LAK on r2SCAN geometries gives a Zn atom (bonded to 3 O; 3.21 Å from the defect) at an O vacancy holding two H (charge 0; as two H on metals; the missing O was bonded to 1 In, 1 Ga and 1 Zn; nearest metals Ga at 1.7 Å, Zn at 1.8 Å, In at 2.7 Å, Zn at 2.8 Å and In at 3.5 Å) in low-density amorphous InGaZnO4 (5.24 g/cm³) (remark: such values missed their lab check; a learned potential made the glass) a zinc-67 quadrupolar coupling C_Q of 53.2 MHz.